{"compound": "gas-phase reaction Ta(NtBu)(OiPr)3 → Ta(NtBu)(OH)(OiPr)2 + propene", "method": "PBE0-D3(BJ)", "magnitude of the transition state's imaginary frequency [cm-1]": 1608, "C-H distance in the transition state (breaking bond) [Å]": 1.287, "O-C distance in the transition state (breaking bond) [Å]": 2.098, "O-H distance in the transition state (forming bond) [Å]": 1.382}
{"compound": "the gas-phase reaction AlCl2(NHMe) → AlHCl2 + HN=CH2", "method": "PBE0-D3(BJ)", "magnitude of the transition state's imaginary frequency [cm-1]": 470, "C-H distance in the transition state (breaking bond) [Å]": 1.854, "Al-N distance in the transition state (breaking bond) [Å]": 1.941, "Al-H distance in the transition state (forming bond) [Å]": 1.671}
{"compound": "gas-phase reaction Co(acac)3 + H2 → CoH(acac)2 + Hacac", "system": "acac: acetylacetonato", "method": "PBE0-D3(BJ)", "magnitude of the transition state's imaginary frequency [cm-1]": 303, "H-H distance in the transition state (breaking bond) [Å]": 0.758, "Co-O distance in the transition state (breaking bond) [Å]": 3.069, "O-H distance in the transition state (forming bond) [Å]": 1.941, "Co-H distance in the transition state (forming bond) [Å]": 2.297}
{"compound": "gas-phase reaction P(NMe2)3 + HF → PF(NMe2)2 + HNMe2", "method": "PBE0-D3(BJ)", "magnitude of the transition state's imaginary frequency [cm-1]": 127, "F-H distance in the transition state (breaking bond) [Å]": 1.982, "P-N distance in the transition state (breaking bond) [Å]": 2.371, "N-H distance in the transition state (forming bond) [Å]": 1.011, "P-F distance in the transition state (forming bond) [Å]": 1.795}
{"compound": "gas-phase reaction In(NEt2)3 → InH(NEt2)2 + EtN=CHMe", "method": "PBE0-D3(BJ)", "magnitude of the transition state's imaginary frequency [cm-1]": 801, "C-H distance in the transition state (breaking bond) [Å]": 1.625, "In-N distance in the transition state (breaking bond) [Å]": 2.270, "In-H distance in the transition state (forming bond) [Å]": 1.917}
{"compound": "gas-phase reaction ScH3 + NH3 → ScH2(NH2) + H2", "method": "PBE0-D3(BJ)", "magnitude of the transition state's imaginary frequency [cm-1]": 1122, "N-H distance in the transition state (breaking bond) [Å]": 1.375, "Sc-H distance in the transition state (breaking bond) [Å]": 2.003, "H-H distance in the transition state (forming bond) [Å]": 1.020, "Sc-N distance in the transition state (forming bond) [Å]": 2.078}
{"compound": "gas-phase reaction Hf(MeCp)2Me(OMe) + H2O → Hf(MeCp)2Me(OH) + MeOH", "method": "PBE0-D3(BJ)", "magnitude of the transition state's imaginary frequency [cm-1]": 581, "O-H distance in the transition state (breaking bond) [Å]": 1.218, "Hf-O distance in the transition state (breaking bond) [Å]": 2.201, "O-H distance in the transition state (forming bond) [Å]": 1.162, "Hf-O distance in the transition state (forming bond) [Å]": 2.286}
{"compound": "gas-phase reaction Cd(OEt)2 → Cd(OH)(OEt) + C2H4", "method": "PBE0-D3(BJ)", "magnitude of the transition state's imaginary frequency [cm-1]": 1168, "C-H distance in the transition state (breaking bond) [Å]": 1.636, "O-C distance in the transition state (breaking bond) [Å]": 1.583, "O-H distance in the transition state (forming bond) [Å]": 1.100}